PBEsol gives layered hexagonal AlN co-doped with 8.33 cat% Ca and 8.33 cat% Hf, held flat (Al40Ca4Hf4N48 SQS supercell, one configuration, coherent with wurtzite (0001) at +1% biaxial strain) (remark: not checked against measurements) an energy relative to the wurtzite film of 256.8 meV per formula unit.

LDA predicts that layered hexagonal GaN co-doped with 8.33 cat% Zn and 8.33 cat% Ti, held flat (Ga40Zn4Ti4N48 SQS supercell, one configuration, coherent with wurtzite (0001) at 0% biaxial strain) (remark: not checked against measurements) has an energy relative to the wurtzite film of 462.1 meV per formula unit.

r²SCAN+rVV10 gives layered hexagonal ZnO doped with 25 cat% Ca, held flat (Zn36Ca12O48 SQS supercell, one configuration, coherent with wurtzite (0001) at +2% biaxial strain) (remark: not checked against measurements) an energy relative to the wurtzite film of 90.6 meV per formula unit.

PBEsol gives layered hexagonal AlN doped with 33.3 cat% Y, held flat (Al32Y16N48 SQS supercell, one configuration, coherent with wurtzite (0001) at +2% biaxial strain) (remark: not checked against measurements) an energy relative to the wurtzite film of 197.9 meV per formula unit.

PBEsol gives layered hexagonal (held flat) AlN with Mg on 8.33% of the cation sites and Zr on 8.33% of the cation sites (clamped to the wurtzite phase's (0001) plane at -2% biaxial strain, one quasi-random Al40Mg4Zr4N48 cell) (remark: not checked against measurements) an energy relative to the wurtzite film of 435.7 meV per formula unit.

PBEsol gives layered hexagonal (held flat) AlN with Zn on 16.7% of the cation sites and Hf on 16.7% of the cation sites (clamped to the wurtzite phase's (0001) plane at 0% biaxial strain, one quasi-random Al32Zn8Hf8N48 cell) (remark: not checked against measurements) an energy relative to the wurtzite film of 283.7 meV per formula unit.

PBEsol predicts that layered hexagonal (held flat) Al0.75Sc0.25N with Hf on 6.25% of the cation sites and compensating vacancies on 2.08% of the cation sites (clamped to the wurtzite phase's (0001) plane at -1% biaxial strain, one quasi-random Al32Sc12Hf3N48 cell) (remark: not checked against measurements) has an energy relative to the wurtzite film of 211.0 meV per formula unit.

r²SCAN+rVV10 predicts that layered hexagonal (held flat) AlN with Zn on 16.7% of the cation sites and Ti on 16.7% of the cation sites (clamped to the wurtzite phase's (0001) plane at 0% biaxial strain, one quasi-random Al32Zn8Ti8N48 cell) (remark: not checked against measurements) has an energy relative to the wurtzite film of 327.9 meV per formula unit.

PBEsol gives layered hexagonal (held flat) Al0.67Sc0.33N with Y on 16.7% of the cation sites (clamped to the wurtzite phase's (0001) plane at +2% biaxial strain, one quasi-random Al24Sc16Y8N48 cell) (remark: not checked against measurements) an energy relative to the wurtzite film of 62.1 meV per formula unit.

PBEsol gives layered hexagonal Al0.75Sc0.25N with Si donors on 6.25% of the cation sublattice and compensating metal-site vacancies on 2.08% of it, flat layers imposed (Al32Sc12Si3N48 SQS supercell, one configuration, coherent with wurtzite (0001) at -1% biaxial strain) (remark: not checked against measurements) an energy relative to the wurtzite film of 307.2 meV per formula unit.